| formula | space group | theory | bulk modulus [GPa] |
|---|---|---|---|
| LaY5Cu4 | P4/mmm | DFT-r2SCAN | 57 |
| C10H10Cl2N2 | P-1 | r2SCAN+rVV10 | 11 |
| Mo5N6 | P63/mcm | DFT-r2SCAN | 323 |
| BaCu2Ge2 | I4/mmm | DFT-r2SCAN | 68 |